tetragonal AlB2P2As (I-4m2, No. 119) by r2SCAN → cell volume per atom 15.1 Å^3/atom
Ba2HfS4 (I4/mmm), -2.25% biaxial strain in the (001) plane, other dimensions held by r2SCAN → strain energy 14.70 meV/atom, mean in-plane stress (negative in compression) -4.034 GPa
monoclinic BeZnCdTe3 (Cc, No. 9) by HSE06 (remark: without LO-TO splitting) → highest phonon wavenumber at q = 0 (without LO–TO splitting) 446 cm^-1
monoclinic PbCl2 (P2_1/m, No. 11), +1.5% biaxial strain in the (100) plane by LAK → theoretical smallest valence-to-conduction band gap at the same k-point 4.301 eV; vs experiment: unstrained PbCl2 (orthorhombic, Pnma): band gap 4.88 eV (298 K)
cubic BaSrNi2O6 (Fm-3m, No. 225) by PBEsol (remark: doubtful) → D(E) averaged from about 0.4 eV below to about 0.4 eV above E_F 1.038 states/eV per atom, near-E_F spin polarization -41.52 %, arithmetic mean of the Voigt and Reuss shear moduli 63.77 GPa, Hill-averaged Young's modulus 168.4 GPa, maximum phonon frequency at Γ (simulation cell) 569.4 cm^-1, Poisson's ratio (Voigt–Reuss–Hill average) 0.320
hexagonal LaZrCu2Ga2 (P-6m2, No. 187) by PBEsol → K_0 97 GPa
Ru2Pt3 (R-3m) by r2SCAN → softest optical mode frequency at q = 0 (negative if unstable) 47.76 cm^-1
tetragonal Ag2Au (I4/mmm, No. 139), +3% biaxial strain in the (001) plane by HSEsol+SOC → theoretical band gap E_g 0.00 eV